Formula & Space group & Theory & abs. cross section per particle volume (small sphere in water, 400–700 nm) [μm²/μm³] & abs. cross section per particle volume (small sphere in water, 700–1350 nm) [μm²/μm³] \\
\hline
RhCuZnGa & Pmmm & DFT-r2SCAN & 23 & 5.8 \\
La$_4$Au & I4/m & DFT-r2SCAN & 18 & 4.1 \\
VWIr$_2$ & Cmmm & DFT-r2SCAN & 7.9 & 4.9 \\
Rh$_8$GeSb$_2$ & Immm & DFT-r2SCAN & 11 & 2.4 \\
TiNiIr & P6$_3$/mmc & DFT-r2SCAN & 7.3 & 4.2 \\
Ca3In2Si4 & C2/m & DFT-r2SCAN & 9.8 & 3.1 \\
Ba3LaSe4 & Cmmm & r2SCAN+rVV10 & 1.2 & 18 \\
Y$_2$Ru$_2$Ga & Immm & DFT-r2SCAN & 14 & 5.2 \\